{"compound": "3C-Ag", "method": "optB86b-vdW", "remark": "doubtful", "electronic density of states near the Fermi level (within about 0.2 eV) [states/eV per atom]": 0.267}
{"compound": "Ga6 W1 Zr1", "space_group": "C2/m, no. 12", "system": "-2% biaxial strain in the (010) plane", "method": "MACE-MPA-0 (machine-learned potential)", "energy difference ΔE with respect to the unstrained lattice [meV atom⁻¹]": 6.622, "avg. in-plane stress (+ = tension) [GPa]": -3.381}
{"compound": "C1 Cr1 N1 Ti1", "space_group": "Cm, no. 8", "system": "at 3 GPa", "method": "CHGNet 0.3.0 (machine-learned potential)", "cell volume per atom [A^3/atom]": 9}
{"compound": "Ir1 Na1 Si3", "space_group": "I4mm, no. 107", "method": "SevenNet-0 (machine-learned potential)", "remark": "doubtful: it relaxed to a cell whose proportions differ from the given one's by over 8%", "elastic modulus C44 [GPa]": 22.96, "isotropic Poisson ratio (VRH)": 0.403, "isotropic aggregate VP [km/s]": 4.681, "aggregate shear-wave velocity VS [km/s]": 1.891, "Debye temperature ΘD from the average sound velocity [K]": 246.5}